compound & case & method & length of the new Si-P bond in the product [Å] & length of the new H-In bond in the product [Å] \\
\hline
clean (110) InP & reaction SiH4(g) → SiH3* + H* (dissociative adsorption; SiH3 goes to the P atom and H to the In atom) at two top atoms that face each other across a trough (bare In and bare P), in-plane supercell area of 1.47 nm² & r2SCAN+rVV10 & 2.25 & 1.74 \\